{"compound": "Sn₂GeSiO₈", "space_group": "C2", "method": "r2SCAN", "average electron effective mass [mₑ]": 0.47}
{"compound": "OsPtO₄", "space_group": "Cmmm", "method": "RPBE", "calculated band gap [eV]": 0.0}
{"compound": "TaNbSSe₃", "space_group": "P3m1", "system": "Te(Se) (site 2 of 6), 1 in 18", "method": "vdW-DF-C09", "remark": "doubtful: it includes the strain energy of another functional's geometry", "energy of substitution [eV]": 0.9}
{"compound": "HfSnS₄(1 1 0) slab", "space_group": "Imma", "system": "5.1 Å film", "method": "r2SCAN", "valence band maximum below the vacuum level [eV]": 6.2}
{"compound": "AgIr", "space_group": "P4/mmm", "method": "PBEsol", "remark": "doubtful: it includes the strain energy of another functional's geometry", "mixing energy relative to Ir and Ag in the Fm-3m structure [meV per atom]": 591.0}
{"compound": "HfNbS₄", "space_group": "P-3m1", "system": "neutral V(S) (next to 3 Hf), 24-atom cell, from the pure elements", "method": "PBE+D3(BJ)", "E_f [eV]": 4.0}
{"compound": "SrHfTe₆", "space_group": "Amm2", "system": "freestanding sheet, 1 layer", "method": "PBE+D3(BJ)", "mean nearest-neighbor separation [angstrom]": 3.061, "geometric thickness (center to center of the outermost atoms) [angstrom]": 9.214, "cell length a [angstrom]": 4.254, "cell parameter along the b axis [angstrom]": 4.334}
{"compound": "InAl₂PAs₂(1 0 0) slab", "space_group": "Imm2", "system": "6.1 Å film", "method": "rSCAN", "valence band maximum below the vacuum level [eV]": 5.6}
{"compound": "Na2HgO2", "space_group": "I4/mmm", "system": "(110) surface, 9.8 Å film", "method": "MACE-MPA-0 (machine-learned potential)", "surface energy γ [J/m²]": 0.2}
{"compound": "NaScPd2", "space_group": "P4/mmm", "method": "PET-OMAD-S (machine-learned potential)", "heat of formation [eV/atom]": -0.5}
{"compound": "Al₄AsP₃", "space_group": "P-43m", "method": "r2SCAN+D3(BJ)", "remark": "doubtful: it includes the strain energy of another functional's geometry", "heat of formation [eV/atom]": -0.7}
{"compound": "Cd₃InGaSnO₈", "space_group": "Cm", "method": "HSE06@PBE", "calculated band gap [eV]": 2.0}
{"compound": "CdCl₂", "space_group": "P-3m1", "method": "PBE+D3(BJ)", "remark": "doubtful", "unit cell dimension c [angstrom]": 5.834}
{"compound": "Ba₂MnO₃(0 0 1) slab", "space_group": "C2/c", "system": "6.3 Å film", "method": "PBE", "remark": "not the ground state", "mean nearest-neighbor separation [angstrom]": 2.157, "film thickness measured between the outermost atomic centers [angstrom]": 4.902, "minimum interatomic distance [angstrom]": 1.929}
{"compound": "Ge₂STe(0 1 0) slab", "space_group": "Cm", "system": "8.1 Å film", "method": "WC", "remark": "doubtful: it includes the strain energy of another functional's geometry", "surface energy γ [J/m²]": 0.4}
{"compound": "rutile ZnF2", "space_group": "P42/mnm", "system": "(110) surface, 6.7 Å film", "lab value": "bulk ZnF2 (P42/mnm): band gap = 7.0 eV", "method": "HSE06@PBE", "calculated band gap [eV]": 5.8}